HSE06 hybrid DFT run on interstitial H near the interfaces of the HfO2/SiO2/Si(110) structure, depth 0.6 Å in Si at interface 1 (top (110) Si face against SiO2), bonded to 1 Si in charge state +1 and to 1 Si in charge state -1 (remark: one site in one model; a metastable level; its depth differs with its charge; this method missed its lab check) finished: E(0/-1) − EV, with EV of Si = 0.56 eV, EC − Et (0/-1, Si) = 0.56 eV, 0/-1 trap level above the valence band edge of amorphous SiO2 = 4.10 eV, EC − Et (0/-1, a-SiO2) = 3.37 eV, 0/-1 trap level above the valence band edge of amorphous HfO2 = 3.42 eV, EC − Et (0/-1, a-HfO2) = 2.14 eV
r2SCAN meta-GGA run on O vacancy with added 2 H near the interface of SiO2 on Si(001) (model 3), at a depth of 5.6 Å in amorphous SiO2 from interface 1 (remark: one site in one model; one charge is only metastable; the passivant doesn't stay bonded at the defect; includes a wider rearrangement of the stack; its rebonding leaves an atom further out short of a bond; the defect moves or rebonds away from this site; the same calculation in HSE06 missed its lab check) finished: E(+4/0) − EV, with EV of Si = -1.65 eV
TASK run on a Si vacancy near the interface of Si4O5N2 on Si(001), 0.6 Å into the Si from interface 2, at a site bonded to 2 O + 2 Si (remark: one site in one model; one charge is only metastable; includes a wider rearrangement of the stack; the carrier is trapped on other atoms nearby; its rebonding leaves an atom further out short of a bond; the same calculation in HSE06 missed its lab check) finished: E(+2/+1) − EV, with EV of Si = -0.35 eV
HISS run on Hf_Si close to the HfO2–Si(001) interface, d = 0.4 Å into a-HfO2 from the lower Si(001) interface (interface 2), site bonded to 2×O + 2×Si (remark: one site in one model; includes a wider rearrangement of the stack; the same calculation in HSE06 missed its lab check) finished: E(+1/0) − EV, with EV of Si = 0.66 eV